{"formula": "Hf3RuZn2", "sg": "P4/mmm", "xc": "r²SCAN", "minimum hafnium–ruthenium bond distance d_min [angstrom]": 2.80, "minimum hafnium–zinc bond distance d_min [angstrom]": 2.83}
{"formula": "C12H14O2S", "sg": "P-1", "xc": "r²SCAN+rVV10", "electron effective mass along a direction 2° from [110] [mₑ]": 3.1, "electron effective mass along a direction 7° from [1−10] [mₑ]": 4.9, "effective mass of electrons along the ab-plane normal [mₑ]": 24}
{"formula": "Sr2AuZn4Si3", "sg": "P-4m2", "xc": "r²SCAN", "mean atoms-in-molecules (AIM) basin volume for Sr [Å3]": 18.1, "mean atoms-in-molecules (AIM) basin volume for Au [Å3]": 24.9, "mean atoms-in-molecules (AIM) basin volume for Zn [Å3]": 16.0, "mean atoms-in-molecules (AIM) basin volume for Si [Å3]": 22.8}
{"formula": "Ir5Ga6", "sg": "Immm", "case": "193Ir Mössbauer parameters", "xc": "r²SCAN", "average isomer shift relative to Ir metal [mm/s]": -0.96}